Calculated properties

ZrIr₆Al (P4/mmm, #123), +2% uniaxial deformation along [001], cell otherwise fixed by MGGAC → DOS within ~0.2 eV of E_F 0.765 states/eV per atom
ZrNbPd₂Si₄ (Pm, #6) by GGA-PBEsol → DOS within ~0.2 eV of E_F 0.395 states/eV per atom
In₅N₃Sb₂ (R3m, #160) by vdW-DF (remark: doubtful) → DOS within ~0.2 eV of E_F 0.301 states/eV per atom
Hf₄Ru₅In (P4/mmm, #123) by LDA → DOS within ~0.2 eV of E_F 0.240 states/eV per atom
Ag₂CuAl₂ (I4/mmm, #139), lattice parameters set to Ag₂CuIn₂ values by LAK → DOS within ~0.2 eV of E_F 0.324 states/eV per atom
AlPd2Cu (P4/mmm) by GGA-PBEsol → DOS within ~0.2 eV of E_F 0.188 states/eV per atom, average band velocity magnitude at E_F 6.817 10⁵ m/s, Voigt–Reuss–Hill shear modulus 78.54 GPa, aggregate Young's modulus Y (VRH) 206.0 GPa, c11 266.5 GPa, c12 132.2 GPa
Cd5S2Se3 (I4/mmm), -3.6% uniaxial strain along [001] by optB88-vdW → DOS within ~0.2 eV of E_F 0.268 states/eV per atom
ScHf2N3 (P-3m1) by HSE → DOS within ~0.2 eV of E_F 0.205 states/eV per atom
GeSi₂C₂ (R3m, #160), lattice parameters set to SnSi₂C₂ values by LDA → DOS within ~0.2 eV of E_F 0.124 states/eV per atom
ZrCo₅ (F-43m, #216), -3.6% uniaxial deformation along [111], cell otherwise fixed by HSE → DOS within ~0.2 eV of E_F 0.357 states/eV per atom, DOS spin polarization near E_F -8.18 %, highest spin magnetic moment among all atomic sites 1.863 Bohr magnetons
TeS (P6₃mc, #186) by TM → DOS within ~0.2 eV of E_F 0.361 states/eV per atom, average band velocity magnitude at E_F 2.353 10⁵ m/s, relative energy vs. the P1 polymorph 491.7 meV per atom
C₂GeSi (R3m, #160), at a pressure of 2 GPa by r²SCAN+rVV10 → DOS within ~0.2 eV of E_F 0.216 states/eV per atom
Ti₄RuCo₄Ni (P4/mmm, #123), (001) biaxial strain, ε = +1.5% by WC → DOS within ~0.2 eV of E_F 0.946 states/eV per atom
HfRh₄In₂Si (P4/mmm, #123), (001) biaxial strain, ε = +1% by r²SCAN+SOC → DOS within ~0.2 eV of E_F 0.497 states/eV per atom, strain energy 1.794 meV per atom, average in-plane stress (tensile positive) 1.786 GPa
MnP-type palladium monosilicide, at a pressure of 4.5 GPa by r²SCAN → DOS within ~0.2 eV of E_F 0.229 states/eV per atom
Y₂NiAl₄Ge₂ (I4/mmm, #139) by HSE (remark: doubtful) → DOS within ~0.2 eV of E_F 0.288 states/eV per atom
RhCu₂ (Cmcm, #63) by AM05 → DOS within ~0.2 eV of E_F 1.068 states/eV per atom
Ti₂Pt₆B (Fm-3m, #225) by GAM → DOS within ~0.2 eV of E_F 1.436 states/eV per atom, DOS spin polarization near E_F 73.68 %, highest spin magnetic moment among all atomic sites 0.840 Bohr magnetons
tetragonal dimolybdenum boride (I4/mcm, #140) by GGA-PBEsol → DOS within ~0.2 eV of E_F 0.690 states/eV per atom
PdZrF₆ (I4/m, #87), lattice parameters set to CuZrF₆ values by GGA-PBEsol → DOS within ~0.2 eV of E_F 0.865 states/eV per atom
Ti2Te3 (R-3) by HSE → DOS within ~0.2 eV of E_F 0.406 states/eV per atom
post-perovskite Fe2O3 (Cmcm) by GGA-PBEsol → DOS within ~0.2 eV of E_F 0.854 states/eV per atom, DOS spin polarization near E_F -90.06 %, highest spin magnetic moment among all atomic sites 3.713 Bohr magnetons [experimental value: Fe2O3 (α, corundum, R-3c): ordered moment 5 μB (for Fe)]
InSbSeTe₂ (C2, #5) by GGA-PBEsol → DOS within ~0.2 eV of E_F 0.179 states/eV per atom
Zr₂GePTe₂ (P-4m2, #115) by MS-PBEl → DOS within ~0.2 eV of E_F 0.246 states/eV per atom
Al₂TaC₂ (Immm, #71), at a pressure of 1.5 GPa by LDA → DOS within ~0.2 eV of E_F 0.432 states/eV per atom
NbWB₂ (Amm2, #38) by r²SCAN → DOS within ~0.2 eV of E_F 0.352 states/eV per atom, average band velocity magnitude at E_F 6.165 10⁵ m/s
Ir2NiCu2Al5 (Cm), +1.5% biaxial strain in the (010) plane by HSE → DOS within ~0.2 eV of E_F 0.292 states/eV per atom
BaPd₃Ge (Imma, #74) by r²SCAN+rVV10 → DOS within ~0.2 eV of E_F 0.421 states/eV per atom
IrCuAl2 (Cmme) by HSEsol+SOC → DOS within ~0.2 eV of E_F 0.050 states/eV per atom
Hf₅In₂N₃ (R-3m, #166) by GGA-PBEsol → DOS within ~0.2 eV of E_F 0.368 states/eV per atom
Fe₃Co₃Pt₄ (P3m1, #156) by HSE → DOS within ~0.2 eV of E_F 0.329 states/eV per atom, DOS spin polarization near E_F -21.31 %, highest spin magnetic moment among all atomic sites 3.462 Bohr magnetons
Ca₂Zn₄AlSn₃ (C222, #21) by LDA (remark: doubtful) → DOS within ~0.2 eV of E_F 0.232 states/eV per atom